Formula  Space group  Case  Method  Remark  Result
Si2Cl6 adsorbed on bare α-Al2O3(0001)  -  coverage 0.73 per nm², intact  r²SCAN+rVV10  at best metastable, as a reacted form is lower in r2SCAN+rVV10  slab deformation energy 0.15 eV; adsorbate distortion energy 0.17 eV; interaction energy of the deformed adsorbate and surface -1.33 eV; nonlocal vdW term of the adsorption energy -0.53 eV
Al3Sc (scandium trialuminide)  Pm-3m  Li substitutional on Sc  PBEsol on r²SCAN geometries  not checked against measurements  solution energy of Li relative to bulk Li and bulk Sc 1.66 eV
amorphous gallium-zinc oxide (5:1 Ga:Zn)  -  O atom (bonded to 2 Ga and 1 Zn; 2.53 Å from the defect) at an O vacancy (charge 0; the missing O was bonded to 2 Ga and 1 Zn; nearest metals Ga at 1.6 Å, Ga at 1.8 Å, Zn at 2.5 Å, Ga at 3.0 Å and Ga at 3.3 Å)  DFT (r2SCAN)  such values missed their lab check; a learned potential made the glass  ¹⁷O NMR quadrupolar coupling parameter C_Q 5.77 MHz; asymmetry parameter η of the electric field gradient tensor 0.32
CuAl2 (copper dialuminide)  I4/mcm  free-standing 0.57 nm thick (110) film, 5 atomic layers, both faces Al-terminated and cut 1.35 Å above the next Al layer, with 4.9 Cl atoms/nm² adsorbed in an ordered layer on the top face, 300 K, current along [1-1-1]  RPBE on rescaled r²SCAN geometries  not checked against measurements  Sharvin conductance per width GSh/W at a Fermi-level offset of -0.2 eV 4.79 G₀/nm; Sharvin conductance per width GSh/W at a Fermi-level offset of -0.1 eV 5.40 G₀/nm; Sharvin conductance per width GSh/W at a Fermi-level offset of +0.1 eV 6.05 G₀/nm; Sharvin conductance per width GSh/W at a Fermi-level offset of +0.2 eV 5.25 G₀/nm
F-loss channel forming ReO2F2⁻ in DEA to gaseous ReO2F3  -  -  B2GP-PLYP-D3(BJ)//ωB97X-D3(BJ)  not checked against measurements  reaction threshold energy from thermochemistry at 0 K 1.64 eV
second transition state (TS2) on the pathway in which HF2⁻ attacks Sc(OH)2(H2O)-OSc(OH)2(H2O) (a cluster representing Sc2O3) in water and breaks its Sc–O bond  -  3 further explicit waters, etchant at 1 mol/L, a path on which the metal first binds the new group; at this point: Sc-F forms  ωB97M-V/SMD//B3LYP-D4  -  Sc–O(leaving group) Wiberg bond index 0.39; q_IAO(central Sc) 1.40 e; IAO partial charge of the leaving oxygen atom -0.86 e; WBI of the forming Sc–F bond 0.07
HBr adsorption complex on clean Cu(100)  -  coverage 0.99 per nm², reacted: split into Br (on Cu) and H (on Cu), 1 Br-H bond opened  r²SCAN+rVV10  this method missed its lab check; other products may be lower  energy change on reactive adsorption of the gas-phase molecule (negative if exothermic) -2.24 eV
Ni substituting for Si at the Σ5 (210)[001] symmetric tilt grain boundary in fluorite NiSi2  -  one antisite atom per 1.30 nm²  DFT (PBEsol)  not checked against measurements; the cut leaves faces that lie above the crystal's plain ones  Rice-Wang change in work of separation per antisite atom, with the antisite atom left at its as-cleaved site (negative = embrittling) 0.95 eV
reactant complex of the gas-phase protolysis Rh(C2H4)2Cp + HCl → Rh(C2H4)2Cl + CpH  -  singlet  ωB97X-D3(BJ)  -  Rh–C separation for the bond that undergoes scission in the reaction 2.21 Å; Mayer bond order of the Rh–C bond broken in the reaction 1.91; H–Cl separation for the bond that undergoes scission in the reaction 1.30 Å; Mayer bond order of the H–Cl bond broken in the reaction 0.89; distance between the Rh and Cl atoms that become bonded in the reaction 3.77 Å; Mayer bond order (MBO) of the Rh–Cl bond created during the reaction 0.05
amorphous SiO2 with 4.1 OH per nm²  -  reaction O-H* + CCTBA → O-Co2(CO)6(C6H10·H)* (CCTBA = dicobalt hexacarbonyl tert-butylacetylene), 1.45 nm² cell  optB88-vdW//r²SCAN+rVV10  not checked against measurements; one patch of a glass that a learned potential made; the reference surface relaxed to a lower form; the slab has a lower form  reaction energy before product desorption, relative to the separated reactants -0.70 eV
an isolated pair of neutral He and Re atoms  -  lowest electronic state found, relative to the separate atoms  scalar-relativistic Hartree-Fock  not checked against measurements  interaction energy at a separation of 0.35 Å 683.3 eV; interaction energy at a separation of 0.4 Å 484.5 eV; interaction energy at a separation of 0.45 Å 350.3 eV; interaction energy at a separation of 0.5 Å 257.6 eV
elementary step Ir(CH3CH(CH2)CH3)F5* → IrF5* + CH3CH(CH2)CH3* over Al–Ir-terminated IrAl(110)  -  -  RPBE//rev-vdW-DF2  this method puts whole depositions too far uphill; a bond is so stretched that an adsorbate may be little more than its pieces  surface reaction energy ΔE, each adsorbate in its own cell -0.48 eV
CH3CNHCH3 adsorbed on the Ni/Si-terminated NiSi(111) surface  -  -  rev-vdW-DF2  -  Bader charge on the adsorbate (net) -1.27 e; ΔΦ_ads at an area of 1.16 nm² per adsorbate -0.97 eV; highest harmonic vibrational frequency of the adsorbate 3242 cm-1
amorphous indium gallium zinc oxide with an atomic ratio of In:Ga:Zn = 2:1:2  -  In atom (bonded to 6 O at 2.16 to 2.28 Å), defect-free, quenched sample 2  LAK on r²SCAN geometries  such values missed their lab check, which had only other elements; a learned potential made the glass  ¹¹⁵In quadrupolar coupling constant C_Q 127 MHz
CoSi2 (cobalt disilicide)  -  (375) surface plane, fluorite structure, unreconstructed, terrace ending in a whole Si-Co-Si layer, vicinal to (111), second lowest-energy edge termination in PBEsol at midway chemical potentials, whose least coordinated atom is Si with 5 neighbours, stoichiometric  LDA on rescaled PBEsol geometries  not checked against measurements  work function φ 5.09 eV
polar orthorhombic (Pca21) Hf0.5Zr0.5O2 with Ce on 6.25% of the cation sites  -  (111) film at 0% biaxial strain, one quasi-random Hf15Zr15Ce2O64 cell, uniform polarization reversal through the tetragonal structure  DFT-LDA  the same calculation in r2SCAN+rVV10 missed its lab check; real films switch at far lower fields  ideal coercive field from the steepest point of the switching energy profile, forward 11.4 MV/cm; theoretical intrinsic coercivity from the steepest slope of the polarization-reversal path, backward 11.6 MV/cm
gaseous BMe2(NMe2)  -  -  PBE0-D3(BJ)  -  permanent dipole moment 1.20 D; ε_HOMO -6.94 eV; theoretical ε_LUMO − ε_HOMO 6.73 eV; zero-point correction 423.2 kJ mol⁻¹; standard-state entropy at 298 K 372 J/(mol K); harmonic wavenumber of the strongest infrared band 3013 cm-1
SiH on the (110) surface of molybdenum precovered with 10.7 fluorine atoms per nm²  -  1.12 nm² cell  rev-vdW-DF2  the layer rearranges into a higher form than its reference, and a lower one may exist; the layer has a lower arrangement that the search missed  shortest adsorbate-to-substrate Si–Mo bond distance 2.45 Å; intramolecular Si–H bond length of the adsorbed species 1.50 Å
amorphous indium-zinc oxide (1:3 In:Zn)  -  O atom (bonded to 1 In and 3 Zn at 1.93 to 2.10 Å), defect-free, quenched sample 1  HSE06 on r²SCAN geometries  such values missed their lab check; a learned potential made the glass  ¹⁷O NMR quadrupolar coupling parameter C_Q -1.98 MHz
a free-standing (001) film of 6 cation layers cut from polar orthorhombic (Pca21) Hf0.5Zr0.5O2  -  polar axis c, Hf and Zr in alternate planes, 1×2 cell, with 2 × (OH⁻ added on the positive face and H⁺ added on the negative face), doped with 1 Ge for Hf per 53 Å² cell, dopants in the middle layers  LDA on r²SCAN+rVV10 geometries  not checked against measurements  E_sol (from rutile GeO2, releasing m-HfO2) 0.774 eV per Ge
a-InGaZnO4 functionalized with OH at 6.9 groups/nm²  -  In atom (bonded to 3 Cl, and to 2 O of the surface) of intact adsorbed InCl3, coverage 0.86 per nm²  PBEsol ΔSCF on r²SCAN+rVV10 geometries  its lab check passed, but had no case like this; one small patch, and a learned potential made the glass; the surface is metastable, as it has a lower form; partly dissociated, with a bond stretched by over 18%; its calibration, in a metal, may not carry over; a bond of the surface opens  binding energy Eb of the indium 3d5/2 level with respect to the vacuum level of the surface without adsorbates (calibrated to one measured line) 450.12 eV
In2Se3 monolayer (α-In2Se3 type)  -  at -2% biaxial strain, uniform polarization reversal at fixed lattice, at the transition state  r²SCAN+rVV10  not checked against measurements  shortest In–Se bond length for 4-coordinate In 2.52 Å; distance from 4-coordinate In to its farthest Se neighbor 2.64 Å; shortest In–Se bond length for 6-coordinate In 2.62 Å; distance from 6-coordinate In to its farthest Se neighbor 3.04 Å
dissociative ionization of gaseous WOS into WS + O⁺ + 2 e⁻ by electron impact  -  -  PBE0-D3(BJ)//ωB97X-D3(BJ)  not checked against measurements; a ground state's spin is unsure  reaction threshold energy from thermochemistry at 0 K 20.86 eV
monoclinic ZrO2  P21/c  interstitial Zr, charge -1, spin 1/2, about C1 symmetry, nucleus: Zr with 7 O at 2.10 to 2.36 Å and 1 Zr at 2.63 Å, 5.11 Å from the atom with the most spin  hybrid DFT (HSE06)  hardly checked against measurements for such a metal; much of the isotropic part may be the PAW potential's error; the isotropic part is numerically unsure by about 3 MHz; the orbital term is left out, and may be large; the isotropic part lacks core polarization  isotropic ⁹¹Zr HFCC 26.3 MHz